{"compound": "Ge(111) with a full layer of H, one on each top Ge atom", "system": "etch step (*Ge)GeBr3 + H(g) → *Ge• + GeHBr3(g) (H• breaking the last Ge-Ge back bond), lateral cell area of 1.25 nm²", "method": "r2SCAN+rVV10", "zero-point contribution to the reaction energy with reactants and products both at infinite separation [eV]": 0.20}
{"compound": "amorphous In-Ga-Zn oxide (In:Ga:Zn = 1:4:1)", "system": "Zn atom (bonded to 4 O; 3.89 Å from the defect) at an O vacancy with one H 3.1 Å away (charge -1; as H on metal; the missing O was bonded to 3 Ga; the metals nearest to the vacant site are Ga at 1.6 Å, Ga at 2.3 Å, Ga at 2.6 Å, Ga at 3.0 Å and Zn at 3.2 Å)", "method": "HSE06 on r2SCAN geometries", "remark": "such values missed their lab check; a learned potential made the glass; it may ionize in a larger cell; metals trap two of the electrons, and in HSE06 such forms are almost never as stable as charge +1; includes a lasting rearrangement of the glass", "⁶⁷Zn NQCC (C_Q) [MHz]": 23.6}